{"formula": "BaBr2F8", "sg": "I-4", "case": "S substituting for F (site 2 of 4), 1 in 32", "xc": "GGA-PBEsol", "substitution energy [eV]": 3.64}
{"formula": "W2SSeTe2", "sg": "P3m1", "case": "Bi substituting for Se, 1 in 4", "xc": "SevenNet-l3i5 (machine-learned potential)", "remark": "doubtful: it includes the strain energy of another functional's geometry", "substitution energy [eV]": 1.89}
{"formula": "BeHg5Te6", "sg": "Cm", "case": "gallium on the mercury site (Ga_Hg) (site 1 of 3), 1 in 15", "xc": "r²SCAN", "substitution energy [eV]": 0.20}
{"formula": "Ru2CoAl3", "sg": "Fmmm", "case": "platinum on the aluminum site (Pt_Al) (next to 2 Co and 6 Ru), 1 in 12", "xc": "PET-MAD-S 1.6 (machine-learned potential)", "substitution energy [eV]": 2.31}
{"formula": "Ni5GaSe8", "sg": "I-4m2", "case": "phosphorus on the selenium site (P_Se) (next to 1 Ga and 3 Ni), 1 in 16", "xc": "PET-OMAD-S (machine-learned potential)", "substitution energy [eV]": 0.17}
{"formula": "Y5Rh2Au", "sg": "Fmmm", "case": "Cd substituting for Au, 1 in 4", "xc": "PET-OMAD-S (machine-learned potential)", "substitution energy [eV]": 0.98}
{"formula": "Cr2Hf2C3", "sg": "P-1", "case": "manganese on the chromium site (Mn_Cr), 1 in 10", "xc": "GGA-PBEsol", "substitution energy [eV]": 0.06}
{"formula": "Ga6P5As", "sg": "P31m", "case": "sulfur on the phosphorus site (S_P) (site 2 of 2), 1 in 15", "xc": "SevenNet-0 (machine-learned potential)", "substitution energy [eV]": -0.26}
{"formula": "Ag5Al3", "sg": "R3m", "case": "lithium on the silver site (Li_Ag) (site 4 of 5), 1 in 20", "xc": "r²SCAN", "substitution energy [eV]": -0.41}
{"formula": "Pd3In", "sg": "Pm-3m", "case": "Sb substituting for Pd, 1 in 24", "xc": "PET-OMat-S (machine-learned potential)", "substitution energy [eV]": -0.61}
{"formula": "Fr2Ga3", "sg": "Fmmm", "case": "In substituting for Ga (5-fold site), 1 in 18", "xc": "HSE", "remark": "doubtful: it includes the strain energy of another functional's geometry", "substitution energy [eV]": 0.05}
{"formula": "ScPd5As", "sg": "P4/mmm", "case": "aluminum on the arsenic site (Al_As), 1 in 4", "xc": "r2SCAN-L", "remark": "doubtful: it includes the strain energy of another functional's geometry", "substitution energy [eV]": -0.93}
{"formula": "In2PAs", "sg": "Pmn21", "case": "Ge substituting for In (next to 4 As), 1 in 16", "xc": "r²SCAN", "remark": "doubtful", "substitution energy [eV]": 1.31}
{"formula": "Cr3Si", "sg": "Pm-3n", "case": "antimony on the silicon site (Sb_Si), 1 in 8", "xc": "SCAN", "remark": "doubtful: it includes the strain energy of another functional's geometry", "substitution energy [eV]": 2.43}
{"formula": "KLa2TaO6", "sg": "R3", "case": "tungsten on the tantalum site (W_Ta), 1 in 4", "xc": "r²SCAN", "substitution energy [eV]": 3.62}
{"formula": "Al3N2P", "sg": "I-4m2", "case": "germanium on the phosphorus site (Ge_P), 1 in 9", "xc": "HSE", "substitution energy [eV]": 2.74}
{"formula": "CsRb4Br5", "sg": "Immm", "case": "strontium on the rubidium site (Sr_Rb) (site 2 of 2), 1 in 12", "xc": "r²SCAN", "substitution energy [eV]": 0.98}
{"formula": "GeSb2Te4", "sg": "R3m", "case": "cadmium on the antimony site (Cd_Sb) (site 1 of 2), 1 in 8", "xc": "DFT-LDA", "remark": "doubtful: it includes the strain energy of another functional's geometry", "substitution energy [eV]": -0.33}
{"formula": "InGa2AlP4", "sg": "P3m1", "case": "tin on the indium site (Sn_In), 1 in 4", "xc": "rVV10", "remark": "doubtful: it includes the strain energy of another functional's geometry", "substitution energy [eV]": 1.00}
{"formula": "TlInBr3", "sg": "R3", "case": "lead on the indium site (Pb_In) (site 2 of 2), 1 in 6", "xc": "AM05", "remark": "doubtful: it includes the strain energy of another functional's geometry", "substitution energy [eV]": 0.10}
{"formula": "cinnabar-type CdTe", "sg": "P3121", "case": "V substituting for Cd, 1 in 12", "xc": "GGA-PBEsol", "substitution energy [eV]": 1.11}
{"formula": "Al6Ge5", "sg": "R-3c", "case": "molybdenum on the aluminum site (Mo_Al), 1 in 24", "xc": "HSE", "remark": "doubtful: it includes the strain energy of another functional's geometry", "substitution energy [eV]": 2.42}
{"formula": "HfNbTi2O8", "sg": "Pmm2", "case": "nitrogen on the oxygen site (N_O) (site 8 of 8), 1 in 16", "xc": "SevenNet-l3i5 (machine-learned potential)", "substitution energy [eV]": 2.97}
{"formula": "wurtzite InBi", "case": "tellurium on the bismuth site (Te_Bi), 1 in 18", "xc": "GGA-PBEsol", "substitution energy [eV]": -0.30}